crystal	symmetry	method	result	measured
ZnTi2Se4	Fd-3m	HSE06 hybrid DFT	size of the largest magnetic moment inside any titanium atomic sphere 0.86 μ_B	-
K2Hg2(SO3)Cl4	P21/m	r2SCAN meta-GGA	n-type DOS effective mass 1.1 m_e; Nc at 300 K 3e+19 per cm³; energy difference between the first and second conduction bands 0.46 eV; valence-band hole effective mass 1.5 m_e; mh* (DOS) 2.8 m_e; VB effective density of states at 300 K 1.2e+20 per cm³	-
MnTe6O13	R-3	r2SCAN+U	pressure derivative of the band gap -27.6 meV/GPa; calculated slope of Eg versus the natural logarithm of volume 1.16 eV; calculated aV (lowest direct gap) 1.13 eV; d ln M/d ln V 0.04; bulk modulus of elasticity 42.0 GPa	-
La6Co2Zn	Immm	r2SCAN meta-GGA	⟨q_Bader⟩(La) 0.69 e; ⟨q_Bader⟩(Co) -1.40 e; ⟨q_Bader⟩(Zn) -1.33 e	-
Tc3Ru	P63/mmc	r2SCAN meta-GGA	modulus of the ruthenium nuclear quadrupole coupling e²Qq/h 6.62 MHz; max. NQR freq. (Ru) 1.99 MHz	-
Ni2Ge	Pmmn	r2SCAN meta-GGA	reflectivity (450 nm) 45 %; reflectivity (550 nm) 55 %; reflectivity (633 nm) 61 %; reflectivity (650 nm) 61 %	-
Hf3Ti2In	Cmmm	r2SCAN meta-GGA	density of states at the Fermi energy including spin-orbit interaction 0.70 per eV per atom	-
Y3Mg3C	Fd-3m	r2SCAN meta-GGA	closest Y–C contact distance 2.57 Å; first-neighbor distance r(Mg–Mg) 2.95 Å	-
Tl2PbNpS4	P2/m	r2SCAN+rVV10	number of 6s electrons per thallium atom in filled states 1.9; normalized first moment of the occupied Tl 6s projected density of states about the VBM -4.78 eV; number of 6p electrons per thallium atom in filled states 0.9; number of 6s electrons per lead atom in filled states 1.9; normalized first moment of the occupied Pb 6s projected density of states about the VBM -6.93 eV; number of 6p electrons per lead atom in filled states 1.5	-
Zr3Cu2Si4	C2/m	r2SCAN meta-GGA	ε2^inter(3 eV) 16; ε2^inter(5 eV) 12	-
Gd2Al	Pnma	r2SCAN meta-GGA	calculated density 6.99 g/cc	density = 7.116 g/cm³ (X-ray density)
Tl4MoF7	C2/m	r2SCAN+U	max. atomic-sphere spin moment ms 1.73 μ_B	-
ordered V3Ga0.75Al0.25	Pmmm	r2SCAN meta-GGA	average atomic basin volume of vanadium from Bader analysis 12.8 Å^3; average atomic basin volume of gallium from Bader analysis 17.8 Å^3; average atomic basin volume of aluminum from Bader analysis 14.9 Å^3	-
VPd3Pt2	Cmmm	r2SCAN meta-GGA	unscreened plasma frequency 4.55 eV; rms band velocity at the Fermi level 3.45 ×10⁵ m/s; ρλ 9.39 ×10⁻¹⁶ Ω m²; smallest intraband plasma frequency 3.62 eV; highest plasma frequency ωp in any direction 5.22 eV; resistivity–mean free path product along the best axis 7.20 ×10⁻¹⁶ Ω m²	-
TlHgIBr2	P21/m	r2SCAN+rVV10 shifted to the HSE06 gap	E_onset (direct absorption, α = 1/μm) 3.11 eV; calculated excess of the optical onset over the energy gap 0.19 eV; E_onset (direct absorption, α = 10/μm) 3.47 eV; α_direct at λ = 589 nm 0.00 per μm; theoretical maximum power conversion efficiency of a 0.5 μm thick solar cell from direct absorption 3.2 %	-
MgNiF6	R-3m	r2SCAN+U+rVV10	average atomic basin volume of magnesium from Bader analysis 5.1 Å^3; average atomic basin volume of nickel from Bader analysis 6.2 Å^3; average atomic basin volume of fluorine from Bader analysis 16.0 Å^3	-